First-principles data

Within r²SCAN, γ-Mg₂GeO₄ (+1.5% equibiaxial strain in (001)) is found to have a mean electron mass of 0.34 electron masses.
GaAlP2 (R3m) was studied in TPSS, where its mean electron mass equals 0.33 electron masses.
rhombohedral Al₄C₃ (R3̄m) (under 20 GPa) was studied in r²SCAN, where its mean electron mass equals 0.34 electron masses.
cubic BAs (F4̄3m) (under 3 GPa) was studied in PBE+D3(BJ), where its mean electron mass equals 0.29 electron masses.
Within GGA-PBEsol, K3OI (Pm-3m) is found to have a mean electron mass of 0.31 electron masses.
Within RPBE, A-La₂O₃ (remark: doubtful) is found to have a mean electron mass of 1.60 electron masses.
Within GGA-PBEsol, K₄HI₃ (Pm3̄m) is found to have a mean electron mass of 0.62 electron masses.
cubic SrF₂ (Fm3̄m) was studied in PBEsol+D3(BJ), where its mean electron mass equals 0.51 electron masses.